Calculated properties

DFT (r2SCAN) gives ScHf3Al8 [P3m1] a 3d orbital population per Sc atom (occupied states) of 1.9, a centroid of the occupied Sc 3d PDOS (EF = 0) of -1.58 eV, a 5d orbital population per Hf atom (occupied states) of 3.2, a centroid of the occupied Hf 5d PDOS (EF = 0) of -1.89 eV, a 3p orbital population per Al atom (occupied states) of 2.3 and a centroid of the occupied Al 3p PDOS (EF = 0) of -3.83 eV.

DFT (r2SCAN) gives Zn2Au2Zr [No. 63] a 4d orbital population per Zr atom (occupied states) of 3.5, a centroid of the occupied Zr 4d PDOS (EF = 0) of -2.59 eV, a 5d orbital population per Au atom (occupied states) of 9.6, a centroid of the occupied Au 5d PDOS (EF = 0) of -5.22 eV, a 3d orbital population per Zn atom (occupied states) of 10 and a centroid of the occupied Zn 3d PDOS (EF = 0) of -7.64 eV.

DFT (r2SCAN) predicts that AlNi4Si2 [No. 11] has a 3d orbital population per Ni atom (occupied states) of 8.9, a centroid of the occupied Ni 3d PDOS (EF = 0) of -2.49 eV, a 3p orbital population per Al atom (occupied states) of 2.3, a centroid of the occupied Al 3p PDOS (EF = 0) of -4.69 eV, a 3p orbital population per Si atom (occupied states) of 3.0 and a centroid of the occupied Si 3p PDOS (EF = 0) of -4.83 eV.

DFT (r2SCAN) gives GaVTaC [No. 187] a 5d orbital population per Ta atom (occupied states) of 3.9, a centroid of the occupied Ta 5d PDOS (EF = 0) of -3.58 eV, a 3d orbital population per V atom (occupied states) of 3.9, a centroid of the occupied V 3d PDOS (EF = 0) of -2.63 eV, a 4s orbital population per Ga atom (occupied states) of 1.2 and a centroid of the occupied Ga 4s PDOS (EF = 0) of -6.69 eV.

r²SCAN+U gives TiYSi2O7 [No. 5] a 2p orbital population per O atom (occupied states) of 5.1 and a centre of gravity of the occupied O 2p states with respect to the top of the valence band of -4.95 eV.

r²SCAN+rVV10 gives Ca3Na2Br8 [No. 12] a 4p orbital population per Br atom (occupied states) of 5.7 and a centre of gravity of the occupied Br 4p states with respect to the top of the valence band of -1.08 eV.

DFT (r2SCAN) gives Ti2CBi [R-3m] a 6p orbital population per Bi atom (occupied states) of 3.5 and a centroid of the occupied Bi 6p PDOS (EF = 0) of -3.73 eV.

DFT (r2SCAN) gives CuNi3La2Ge4 [No. 115] a 5d orbital population per La atom (occupied states) of 2.3, a centroid of the occupied La 5d PDOS (EF = 0) of -2.77 eV, a 4f orbital population per La atom (occupied states) of 0.2, a centroid of the occupied La 4f PDOS (EF = 0) of -1.85 eV, a 3d orbital population per Ni atom (occupied states) of 8.9 and a centroid of the occupied Ni 3d PDOS (EF = 0) of -1.95 eV.

DFT (r2SCAN) predicts that Sc6As2P3Te [C2/m] has a 3d orbital population per Sc atom (occupied states) of 1.8, a 4s orbital population per As atom (occupied states) of 1.6, a centroid of the occupied As 4s PDOS (EF = 0) of -10.95 eV, a 4p orbital population per As atom (occupied states) of 4.1, a centroid of the occupied As 4p PDOS (EF = 0) of -2.83 eV and a 3p orbital population per P atom (occupied states) of 4.1.

r²SCAN+U+rVV10 predicts that WOF3 [No. 12] has a 5d orbital population per W atom (occupied states) of 3.1, a centre of gravity of the occupied W 5d states with respect to the top of the valence band of -5.79 eV, a 2p orbital population per O atom (occupied states) of 4.7, a centre of gravity of the occupied O 2p states with respect to the top of the valence band of -5.72 eV, a 2p orbital population per F atom (occupied states) of 5.5 and a centre of gravity of the occupied F 2p states with respect to the top of the valence band of -5.73 eV.

DFT (r2SCAN) gives Pd8Ti2Ge [No. 71] a 3d orbital population per Ti atom (occupied states) of 2.7, a centroid of the occupied Ti 3d PDOS (EF = 0) of -2.45 eV, a 4d orbital population per Pd atom (occupied states) of 9.3, a centroid of the occupied Pd 4d PDOS (EF = 0) of -3.34 eV, a 4s orbital population per Ge atom (occupied states) of 1.4 and a centroid of the occupied Ge 4s PDOS (EF = 0) of -9.64 eV.

r²SCAN+U gives MnAgP2O7 [No. 14] a 2p orbital population per O atom (occupied states) of 5.0 and a centre of gravity of the occupied O 2p states with respect to the top of the valence band of -3.98 eV.